Calculated properties

r2SCAN run on amorphous-phase InGaZnO₄, In atom (neighbours O at 2.10, 2.11, 2.13, 2.16 and 2.35 Å; nearest metal Ga at 3.27 Å; 2.56 Å from the defect) at an O vacancy (charge +2; the missing O was bonded to 3 In and 1 Ga; nearest metals In at 2.2 Å, Ga at 2.4 Å, In at 2.4 Å, In at 2.6 Å and Ga at 3.4 Å) (remark: not checked against measurements; a learned potential made the glass; without the cell's charged background, about 0.2 eV higher per unit of positive charge; with the core hole its sign may differ) finished: initial-state In 1s binding-energy shift (relative to its element's mean in the defect-free film) = 0.84 eV, initial-state In 1s binding-energy shift (relative to the same atom without the defect) = 0.42 eV